Simulation summary

r2SCAN meta-GGA predicts that a Ga atom (bonded to 4 O; 3.59 Å from the defect) (the lower in coupling of 2 such) at an O vacancy holding one H (charge +1; as H on metal; the missing O was bonded to 3 Ga; nearest metals Ga at 1.9 Å, Ga at 2.1 Å, Ga at 2.4 Å, Ga at 3.4 Å and Ga at 3.6 Å) in amorphous In-Ga oxide (In:Ga = 1:5) (remark: such values missed their lab check; a learned potential made the glass; includes a lasting rearrangement of the glass; the sign means little, as η is near 1) has a quadrupole coupling C_Q of ⁷¹Ga of 19.2 MHz and a field-gradient asymmetry η of 0.95. HSE06 on r2SCAN geometries gives a Ga atom (bonded to 4 O; 3.06 Å from the defect) at interstitial H (charge -1; as H on metal; nearest metals Zn at 1.6 Å, Ga at 1.7 Å, Ga at 3.0 Å, Ga at 3.1 Å and Ga at 3.6 Å) in a-GaZnO (Ga:Zn = 5:1) (remark: such values missed their lab check; a learned potential made the glass; usually not the lowest form at this charge; the sign means little, as η is near 1) a quadrupole coupling C_Q of ⁷¹Ga of 14.4 MHz. LAK on r2SCAN geometries predicts that a Ga atom (bonded to 4 O; 3.94 Å from the defect) at interstitial H (charge +1; as a hydroxyl; nearest metals Ga at 2.5 Å, Ga at 2.6 Å, Ga at 2.7 Å, Zn at 2.9 Å and Ga at 2.9 Å) in a-GaZnO (Ga:Zn = 2:1) (remark: such values missed their lab check; a learned potential made the glass; includes a lasting rearrangement of the glass) has a quadrupole coupling C_Q of ⁷¹Ga of -8.9 MHz. r2SCAN with semicore states gives a Ga atom (bonded to 4 O at 1.83 to 1.87 Å) (the lower in coupling of 2 such) in a-InGaO (In:Ga = 1:2) (defect-free, quenched sample 6) (remark: such values missed their lab check; a learned potential made the glass) a quadrupole coupling C_Q of ⁷¹Ga of -14.1 MHz. LAK on r2SCAN geometries gives a Ga atom (bonded to 5 O; 2.83 Å from the defect) at an O vacancy with one H 4.0 Å away (charge -1; as H on metal; the missing O was bonded to 2 Ga and 2 Zn; the metals nearest to the vacant site are Ga at 1.3 Å, Zn at 1.8 Å, Zn at 2.1 Å, Zn at 3.2 Å and Zn at 3.4 Å) in amorphous Ga-Zn oxide (Ga:Zn = 1:1) (remark: such values missed their lab check; a learned potential made the glass; metals trap two of the electrons) a quadrupole coupling C_Q of ⁷¹Ga of -21.8 MHz. LAK on r2SCAN geometries predicts that a Ga atom (bonded to 4 O at 1.81 to 1.89 Å) in Ga2O3 (amorphous) (defect-free, quenched sample 6) (remark: such values missed their lab check; a learned potential made the glass) has a quadrupole coupling C_Q of ⁷¹Ga of -19.0 MHz. LAK on r2SCAN geometries predicts that a Ga atom (bonded to 5 O at 1.88 to 2.08 Å) in amorphous In-Ga-Zn oxide (In:Ga:Zn = 1:4:1) (defect-free, quenched sample 3) (remark: such values missed their lab check; a learned potential made the glass) has a quadrupole coupling C_Q of ⁷¹Ga of 13.2 MHz. r2SCAN meta-GGA predicts that a Ga atom (bonded to 4 O; to 5 O without the defect; 3.31 Å from the defect) at an O vacancy with one H 2.1 Å away (charge -1; as H on metal; the missing O was bonded to 3 Ga; the metals nearest to the vacant site are Ga at 1.7 Å, In at 1.7 Å, Ga at 2.7 Å, Ga at 3.3 Å and Ga at 3.4 Å) in a-InGaO (In:Ga = 1:1) (remark: such values missed their lab check; a learned potential made the glass; metals trap two of the electrons, and in HSE06 such forms are almost never as stable as charge +1; includes a lasting rearrangement of the glass) has a quadrupole coupling C_Q of ⁷¹Ga of 11.4 MHz and a field-gradient asymmetry η of 0.61.